DFT results

| Crystal | System | Functional | Remark | Result |
|---|---|---|---|---|
| a-Zr0.6Si0.4O1.22N0.52/4H-SiC | - | r²SCAN with hybrid band edges | a learned potential made the glass | valence band offset (barrier for holes) 1.257 eV |
| NbO–BeTe(001) interface | - | r2SCAN meta-GGA | - | interfacial energy -1.29 J/m2 |
| AuGa on 4H-SiC(000-1) | - | r2SCAN meta-GGA | - | interfacial energy 1.57 J/m2 |
| Pnnm In4Te3(100) on P63/mmc BaAgP(0001) | - | r²SCAN+rVV10 with HSE06 band edges | - | hole barrier from In4Te3 into BaAgP -0.18 eV; electron barrier from BaAgP into In4Te3 -0.45 eV |
| Zr5Si3–AlN(0001) interface | - | r2SCAN meta-GGA | - | interfacial energy 2.13 J/m2 |
| GaSb/AlxGa1−xSb (x = 0.5) heterojunction, strained to GaSb (110) | - | HSE06 with spin–orbit coupling | - | electron barrier from GaSb into Al0.5Ga0.5Sb 0.351 eV; hole barrier from GaSb into Al0.5Ga0.5Sb 0.207 eV; computed band gap E_g of GaSb 0.593 eV; computed band gap E_g of Al0.5Ga0.5Sb 1.152 eV |
| Fe as an interstitial at the interface of SiO2 on 4H-SiC(0001) | 1.74×10¹⁴ per cm² | r2SCAN meta-GGA | energies inside the insulator are largely the cost of charging the slab; an idealized interface; this method failed its lab check | relative energy of the interstitial in the interior of 4H-SiC (main interface site = 0) 2.28 eV; E_rel of the interface interstitial vs. the main interface site 0.00 eV; energy of an interstitial in SiO2 away from the interface, relative to the main interface site 1.27 eV |
| WSi2–ZnSe(001) interface | - | r²SCAN with HSE06 band edges | this method failed a lab check: a barrier's change between two contacts on one III–V crystal; this method failed a lab check: a barrier's change between two nitrides or other such compounds on Si or Ge | n-SBH 1.40 eV; p-SBH 0.89 eV |
| interface between CoAl(110) and YF3(001) | - | r²SCAN+rVV10 | - | film–substrate separation 2.09 Å |
| interface between Mg(0001) and CoSi2(111) | - | r²SCAN+rVV10 | this method failed its lab check | work of separation 2.21 J/m2; work of adhesion (lesser of the work of separation and twice the metal surface energy) 1.33 J/m2; contact angle 0 degrees |
| GaAs1−xPx (x = 0.5625)/In0.25Al0.3125Ga0.4375P heterojunction, strained to GaAs (001) | - | HSE06 with spin–orbit coupling | - | electron barrier from GaAs0.4375P0.5625 into In0.25Al0.3125Ga0.4375P -0.110 eV; hole barrier from GaAs0.4375P0.5625 into In0.25Al0.3125Ga0.4375P 0.383 eV; computed band gap E_g of GaAs0.4375P0.5625 1.711 eV; computed band gap E_g of In0.25Al0.3125Ga0.4375P 1.984 eV |
| Fd-3m CoAl2O4(110) on F-43m CdS(110) | - | r²SCAN+rVV10 with HSE06 band edges | - | hole barrier from CoAl2O4 into CdS -0.26 eV; electron barrier from CdS into CoAl2O4 2.72 eV |
| LaPt2–AlN(000-1) interface | - | r2SCAN meta-GGA | - | interfacial energy 1.50 J/m2 |
| Cu2ZnGeS4(001) (I-42m)/AlGaN2(100) (Pmc21) [wurtzite (11-20)] interface | - | r²SCAN+rVV10 | - | work of separation 1.37 J/m2; shortest film–substrate distance 1.93 Å; interface dipole (ID) -0.55 eV |
| InP(100) (F-43m) with a PaAs(100) (Fm-3m) overlayer | - | r²SCAN+rVV10 with HSE06 band edges | this method failed a lab check: a barrier's change between two metals on one substrate | n-SBH 0.15 eV; p-SBH 1.23 eV |
| RhSi–BeTe(110) interface | - | r²SCAN with HSE06 band edges | this method failed a lab check: a barrier's change between two contacts on one III–V crystal; this method failed a lab check: a barrier's change between two nitrides or other such compounds on Si or Ge | n-SBH 1.85 eV; p-SBH 0.56 eV |